Computed values

[r²SCAN ΔSCF on r²SCAN+rVV10 geometries] clean a-Al2O3 slab, C atom (in C2H3O2; bonded to 2 O and C) of reacted acetic acid (split into C2H3O2 (on Al) and H (on O)), θ = 0.90 nm⁻² (remark: one small patch, and a learned potential made the glass; other products may be lower; less sure, as electrons probably drifted into a level that the hole pulls down): C 1s BE (vs. E_vac of the adsorbate-free surface, one-point calibration to experiment) = 294.57 eV
[PBEsol ΔSCF on r²SCAN+rVV10 geometries] bare β-Si3N4 (0001) surface, C atom (in C4H9Si; bonded to 3 H and Si) of reacted SiMe4 (split into C4H9Si (on Si) and 3 × H (on N)), θ = 0.67 nm⁻² (remark: its lab check passed, but had no case like this; the surface is metastable, as it has a lower form; other products may be lower): C 1s BE (vs. E_vac of the adsorbate-free surface, one-point calibration to experiment) = 289.92 eV
[HSE06 ΔSCF on r²SCAN+rVV10 geometries] hydroxylated rutile SnO2(110) slab, 4.7 terminal OH and 4.7 μ-OH per nm², C atom (in C2H5Ga; bonded to 3 H and C) of the adsorbed product of the step O-H* + O-GaEt2* → (O)2GaEt* + C2H6 (earlier: GaEt3 binds at O-H and loses Et as C2H6), θ = 0.78 nm⁻² (remark: its lab check passed, but had no case like this; the product may have lower forms): C 1s BE (vs. E_vac of the adsorbate-free surface, one-point calibration to experiment) = 289.59 eV
[HSE06 ΔSCF on r²SCAN+rVV10 geometries] hydroxyl-covered anatase TiO2(001) with a terminal OH density of 4.7 × 10¹⁴ cm⁻², C atom (in C5H9N2, which has no bond to the surface; bonded to H, C and N; one of 2 alike) of reacted 1,3-dimethylimidazol-2-ylidene (turned into C5H9N2 (with H from the slab, with no bond to the surface)), θ = 0.78 nm⁻² (remark: the real surface's full reconstruction is left out; other products may be lower): C 1s BE (vs. E_vac of the adsorbate-free surface, one-point calibration to experiment) = 292.53 eV
[r²SCAN ΔSCF on r²SCAN+rVV10 geometries] CH3/Si(111) (1 ML, atop), surface C atom (bonded to 3 H, and to F of the adsorbate; 3.1 Å above the adsorbate-free surface's top heavy atom) beside reacted XeF2 (split into Xe (with no bond to the surface), CH3F (with CH3 from the slab, with no bond to the surface) and F (on Si)), θ = 0.87 nm⁻² (remark: its lab check passed, but had no case like this; other products may be lower; less sure, as electrons probably drifted into a level that the hole pulls down): C 1s BE (vs. E_vac of the adsorbate-free surface, one-point calibration to experiment) = 292.03 eV
[r²SCAN ΔSCF on r²SCAN+rVV10 geometries] clean Al(111), C atom (in C3NiO3; bonded to O and Ni; one of 3 alike) of the adsorbed product of the step Ni(CO)4 → Ni(CO)3* + CO*, θ = 0.91 nm⁻² (remark: its lab check passed, but had no case like this; the product may have lower forms): C 1s BE (vs. E_F, one-point calibration to experiment) = 286.49 eV
[RPBE ΔSCF on r²SCAN+rVV10 geometries] clean Mo(110), C atom (bonded to 2 H and O, and to 2 Mo of the surface) of intact adsorbed HCHO, θ = 0.89 nm⁻²: C 1s BE (vs. E_F, one-point calibration to experiment) = 285.28 eV
[r²SCAN ΔSCF on r²SCAN+rVV10 geometries] bare β-Ga2O3(010), C atom (in C2H6Ga; bonded to 3 H and Ga; C-Ga 1.97 Å) of reacted GaMe3 (split into C2H6Ga (on O) and CH3 (on Ga)), coverage 0.73 per nm² (remark: its lab check passed, but had no case like this; the surface is metastable, as it has a lower form; other products may be lower): C 1s BE (vs. E_vac of the adsorbate-free surface, one-point calibration to experiment) = 289.92 eV
[PBEsol ΔSCF on r²SCAN+rVV10 geometries] H–Ge(100)(2×1) with one Ge–H bond per dimer atom, C atom (in C4H13N2Si; bonded to 3 H and N; one of 4 alike) of the adsorbed product of the step Ge-H* + SiH(NMe2)3 → Ge-SiH(NMe2)2* + HNMe2, θ = 0.78 nm⁻² (remark: its lab check passed, but had no case like this; the product may have lower forms): C 1s BE (vs. E_vac of the adsorbate-free surface, one-point calibration to experiment) = 289.93 eV
[PBEsol ΔSCF on r²SCAN+rVV10 geometries] fluorinated monoclinic HfO2(001), with 7.6 bridging F per nm², C atom (in C6H15O3Si; bonded to 2 H, O and C; one of 3 alike) of reacted Si(OEt)4 (split into C6H15O3Si (on Hf and O) and C2H5O (on Hf)), coverage 0.95 per nm² (remark: its lab check passed, but had no case like this; one of several forms of this termination; the surface is metastable, as it has a lower form; other products may be lower): C 1s BE (vs. E_vac of the adsorbate-free surface, one-point calibration to experiment) = 292.11 eV
[r²SCAN ΔSCF on r²SCAN+rVV10 geometries] α-cristobalite SiO2(101) surface with 4.9 single silanol groups per nm², C atom (in C9H17N2O3Ti; bonded to H, O and 2 C; one of 2 alike) of the adsorbed product of the step O-Ti(C5H5)(NMe2)2* + O3 → O-Ti(NMe2)2(C5H5O3)* (earlier: TiCp(NMe2)3 binds at O-H and loses NMe2 as HNMe2), θ = 0.61 nm⁻² (remark: its lab check passed, but had no case like this; the product may have lower forms): C 1s BE (vs. E_vac of the adsorbate-free surface, one-point calibration to experiment) = 291.96 eV
[RPBE ΔSCF on r²SCAN+rVV10 geometries] clean Pt(111), C atom (in CH3; bonded to 3 H, and to Pt of the surface) of the adsorbed product of the step InMe3 → InMe2* + Me*, θ = 0.94 nm⁻² (remark: its lab check passed, but had no case like this; the program warned about the relaxation's electronic state; the product may have lower forms): C 1s BE (vs. E_F, one-point calibration to experiment) = 283.09 eV
[PBEsol ΔSCF on r²SCAN+rVV10 geometries] clean Cu(111), C atom (bonded to H, 2 C and Zr; one of 5 alike) of intact adsorbed ZrCp(NMe2)3, θ = 0.67 nm⁻² (remark: its lab check passed, but had no case like this; a charge-transfer final state, so the main line may lie higher): C 1s BE (vs. E_F, one-point calibration to experiment) = 285.24 eV
[r²SCAN ΔSCF on r²SCAN+rVV10 geometries] bare, unpassivated (110) In0.5Ga0.5As, C atom (in CH3; bonded to 3 H, and to Ga of the surface) of reacted GaMe3 (split into C2H6Ga (on As) and CH3 (on Ga)), θ = 0.69 nm⁻² (remark: its lab check passed, but had no case like this; the alloy is an ordered stand-in; other products may be lower): C 1s BE (vs. E_vac of the adsorbate-free surface, one-point calibration to experiment) = 287.94 eV
[HSE06 ΔSCF on r²SCAN+rVV10 geometries] bare w-ZnO(10-10), C atom (bonded to 3 H and C) of intact adsorbed EtSH, θ = 0.75 nm⁻² (remark: its lab check passed, but had no case like this; at best metastable, as a reacted form is lower): C 1s BE (vs. E_vac of the adsorbate-free surface, one-point calibration to experiment) = 290.79 eV
[r²SCAN ΔSCF on r²SCAN+rVV10 geometries] clean Ta(110), C atom (in C2H4; bonded to H and C, and to 3 Ta of the surface) of reacted GaEt3 (split into C2H5Ga (on Ta), C2H5 (on Ta), C2H4 (on Ta) and H (on Ta)), θ = 0.81 nm⁻² (remark: its lab check passed, but had no case like this; other products may be lower): C 1s BE (vs. E_F, one-point calibration to experiment) = 283.47 eV
[HSE06 ΔSCF on r²SCAN+rVV10 geometries] bare, unpassivated (110) GaAs, C atom (in C6H18N3Ti; bonded to 3 H and N; one of 6 alike) of the adsorbed product of the step Ti(NMe2)4 → Ti(NMe2)3* + NMe2*, θ = 0.74 nm⁻² (remark: its lab check passed, but had no case like this; the product may have lower forms): C 1s BE (vs. E_vac of the adsorbate-free surface, one-point calibration to experiment) = 290.83 eV
[HSE06 ΔSCF on r²SCAN+rVV10 geometries] NH2/H-terminated AlN(10-10) (one NH2 on each top-layer Al, one H on each top-layer N), C atom (in C2H5Zn; bonded to 3 H and C) of the adsorbed product of the step N-H* + ZnEt2 → N-ZnEt* + C2H6, θ = 1.08 nm⁻² (remark: its lab check passed, but had no case like this; the product may have lower forms): C 1s BE (vs. E_vac of the adsorbate-free surface, one-point calibration to experiment) = 289.18 eV
[r²SCAN ΔSCF on r²SCAN+rVV10 geometries] (2×2)-O_fcc/Ir(111) at θ_O = 0.25, C atom (bonded to 3 H and Si; one of 2 alike) of intact adsorbed SiMe2Cl2, θ = 0.98 nm⁻² (remark: its lab check passed, but had no case like this; at best metastable, as a reacted form is lower): C 1s BE (vs. E_F, one-point calibration to experiment) = 284.05 eV
[r²SCAN ΔSCF on r²SCAN+rVV10 geometries] clean monoclinic ZrO2(-111) slab, C atom (bonded to 3 H and In; C-In 2.19 Å) of intact adsorbed InMe3, θ = 0.75 nm⁻² (remark: its lab check passed, but had no case like this): C 1s BE (vs. E_vac of the adsorbate-free surface, one-point calibration to experiment) = 288.52 eV
[r²SCAN ΔSCF on r²SCAN+rVV10 geometries] GaN(0001) with 75% NH2 and 25% NH3 on the top-layer Ga sites, C atom (in C5HF6O2, which has no bond to the surface; bonded to O and 2 C; one of 2 alike) of reacted hexafluoroacetylacetone (enol) (split into C5HF6O2 (with no bond to the surface) and H (on N)), θ = 0.95 nm⁻² (remark: its lab check passed, but had no case like this; the slab has an unscreened polarization field; the slab's own field lowers the top's lines by roughly 0.2 eV against the substrate's; other products may be lower): C 1s BE (vs. E_vac of the adsorbate-free surface, one-point calibration to experiment) = 291.09 eV
[PBEsol ΔSCF on r²SCAN+rVV10 geometries] clean Co(0001), C atom (in CO; bonded to O, and to 3 Co of the surface) of the adsorbed product of the step Mo(CO)6 → Mo(CO)5* + CO*, θ = 1.19 nm⁻² (remark: its lab check passed, but had no case like this; the product may have lower forms): C 1s BE (vs. E_F, one-point calibration to experiment) = 285.33 eV
[RPBE ΔSCF on r²SCAN+rVV10 geometries] bare, unpassivated (100) TiN, C atom (in C2H6Al; bonded to 3 H and Al; one of 2 alike) of the adsorbed product of the step AlMe3 → AlMe2* + Me*, θ = 0.86 nm⁻² (remark: its lab check passed, but had no case like this; the program warned about the relaxation's electronic state; the product may have lower forms): C 1s BE (vs. E_F, one-point calibration to experiment) = 284.20 eV
[PBEsol ΔSCF on r²SCAN+rVV10 geometries] clean W(110), C atom (in C12H30MoN4; bonded to 3 H and C; one of 6 alike) of reacted Mo(NtBu)2(NMe2)2 (split into C10H24MoN3 (on W) and C2H6N (on W)), θ = 0.67 nm⁻² (remark: its lab check passed, but had no case like this; other products may be lower): C 1s BE (vs. E_F, one-point calibration to experiment) = 284.34 eV
[r²SCAN ΔSCF on r²SCAN+rVV10 geometries] clean Ru(0001), C atom (bonded to 3 H and O) of intact adsorbed Hf(MeCp)2Me(OMe), θ = 0.63 nm⁻² (remark: its lab check passed, but had no case like this; partly dissociated, with a bond stretched by over 18%; at best metastable, as a reacted form is lower): C 1s BE (vs. E_F, one-point calibration to experiment) = 286.02 eV
[HSE06 ΔSCF on r²SCAN+rVV10 geometries] Y2O3(111) (bixbyite, fluorinated, bridging F at 3.1 nm⁻²), C atom (in C5HF6O2; bonded to H and 2 C) of reacted hexafluoroacetylacetone (enol) (split into C5HF6O2 (on Y) and H (on O)), θ = 0.52 nm⁻² (remark: its lab check passed, but had no case like this; other products may be lower; less sure, as electrons probably drifted into a level that the hole pulls down): C 1s BE (vs. E_vac of the adsorbate-free surface, one-point calibration to experiment) = 289.99 eV
[PBEsol ΔSCF on r²SCAN+rVV10 geometries] amorphous Si2N2O surface with NH2, OH and NH densities of 1.7, 3.4 and 3.4 nm⁻², respectively, C atom (bonded to H and 2 C) of intact adsorbed hexafluoroacetylacetone (enol), θ = 0.85 nm⁻² (remark: its lab check passed, but had no case like this; one small patch, and a learned potential made the glass; the surface is metastable, as it has a lower form; at best metastable, as a reacted form is lower): C 1s BE (vs. E_vac of the adsorbate-free surface, one-point calibration to experiment) = 289.63 eV
[PBEsol ΔSCF on r²SCAN+rVV10 geometries] bare NiSi(010), in the setting Pnma, whose b is the shortest axis, C atom (bonded to 3 F, and to Si of the surface) of intact adsorbed CF3, coverage 0.89 per nm² (remark: its lab check passed, but had no case like this; the thin slab distorts; the surface is metastable, as it has a lower form; at best metastable, as a reacted form is lower): C 1s BE (vs. E_F, one-point calibration to experiment) = 290.10 eV
[HSE06 ΔSCF on r²SCAN+rVV10 geometries] (0001)-oriented 4H-SiC with a single OH attached to every outermost silicon atom, C atom (bonded to 3 H and C; one of 2 alike) of intact adsorbed AlMe2(OiPr), θ = 1.02 nm⁻² (remark: its lab check passed, but had no case like this; an idealized termination): C 1s BE (vs. E_vac of the adsorbate-free surface, one-point calibration to experiment) = 289.47 eV, C 1s BE shift from the substrate signal = 1.62 eV
[PBEsol ΔSCF on r²SCAN+rVV10 geometries] hexagonal La2O3(0001) hydroxylated to 10.0 OH groups/nm², C atom (in C2H6AlO; bonded to 2 H, C and Al) of the adsorbed product of the step O-AlEt2* + H2O → O-AlEt(OH)* + C2H6 (earlier: AlEt3 monomer binds at O-H and loses Et as C2H6), θ = 0.83 nm⁻² (remark: its lab check passed, but had no case like this; one of several forms of this termination; the surface is metastable, as it has a lower form; the product may have lower forms; a little less sure, as it converged slowly): C 1s BE (vs. E_vac of the adsorbate-free surface, one-point calibration to experiment) = 287.94 eV
[r²SCAN ΔSCF on r²SCAN+rVV10 geometries] Si0.5Ge0.5(100), with OH on each dimer's Si and H on its Ge, on alternate sides of the row, C atom (in C2H6Al; bonded to 3 H and Al; one of 2 alike) of reacted AlMe3 (split into C2H7AlO (with OH from the slab, with no bond to the surface) and CH3 (on Si)), coverage 0.82 per nm² (remark: its lab check passed, but had no case like this; one random arrangement of the alloy; other products may be lower): C 1s BE (vs. E_vac of the adsorbate-free surface, one-point calibration to experiment) = 288.14 eV